{"compound": "MgHf2Ni4Al", "space_group": "P-3m1", "system": "+1% biaxial strain in the (10-10) plane", "method": "r2SCAN+rVV10", "density of states within about 0.2 eV of the Fermi level [states/eV per atom]": 0.591}
{"compound": "V2Si", "space_group": "I4/mmm, tetragonal", "method": "rSCAN", "density of states within about 0.2 eV of the Fermi level [states/eV per atom]": 0.511, "mean Fermi velocity [10⁵ m/s]": 3.584}